DFT results

Formula  Space group  Method  Enthalpy of mixing ΔH<sub>mix</sub> from the C2 end members Cd<sub>2</sub>Sn<sub>2</sub>As<sub>3</sub>Sb and Zn<sub>2</sub>Sn<sub>2</sub>As<sub>3</sub>Sb [meV/atom]
ZnCd<sub>3</sub>Sn<sub>4</sub>As<sub>6</sub>Sb<sub>2</sub>  P1  r²SCAN  6.217